Computed values

SevenNet-0 (machine-learned potential) gives orthorhombic Li2GeO3 (space group P212121) a Debye temperature from elastic wave velocities of 430.3 K.

DFT-PBEsol predicts that cubic GaNiPdTi (space group F-43m) has a ΔHf of -0.59 eV atom⁻¹.

RPA@r²SCAN predicts that rhombohedral VB2 (space group R-3m) has a ΔHf of -0.31 eV atom⁻¹. In experiments on VB2 (P6/mmm), the formation enthalpy is -0.7041 eV/atom (298.15 K).

DFT-PBEsol predicts that MgGeTe2 (space group R-3m) has a ΔHf of -0.43 eV atom⁻¹.

rVV10 predicts that monoclinic OsFeC8O8 (space group C2/m) has a ΔHf of -0.79 eV atom⁻¹.

DFT-HSE06 predicts that MoN2F4 (space group P-1) (-0.8% uniaxial strain along [100]) has a net spin moment of 0.29 μB per atom.

DFT-HSE06 gives CaCo2BP (space group I4mm) a density of states within about 0.2 eV of the Fermi energy of 0.204 states/eV per atom.

DFT-HSE06 gives rhombohedral Ga2Cd2O5 (space group R3m) a conduction-band effective mass of 0.22 m₀.

DFT-r2SCAN predicts that B20 AlPt (space group P213) has a density of states within about 0.4 eV of the Fermi energy of 0.221 states/eV per atom.

mTASK predicts that CaMg2NBi (space group P4/mmm) (on the lattice of CaMg2NSb) has a strong-absorption edge at α = 10 × 10⁴ cm⁻¹ of 2.056 eV, a reflectivity R(λ = 589 nm) of 27.50 %, a real part of the complex refractive index at 589 nm of 3.119, a k at 589 nm of 0.492, a real part of the complex refractive index at 193 nm of 1.653 and a k at 193 nm of 2.237.

r²SCAN+D3(BJ) predicts that rhombohedral PtSnTiS6 (space group R3) (+2.4% biaxial (0001) strain at constant perpendicular cell length) (remark: doubtful: the cells may differ in a second way, such as a distortion that only some of them made, so their differences needn't come from the stated change; without LO-TO splitting) has an ω_max(Γ) of 323 cm⁻¹.

DFT-PBEsol predicts that orthorhombic InAlPBi (space group P2221) has a ΔHf of -0.06 eV atom⁻¹.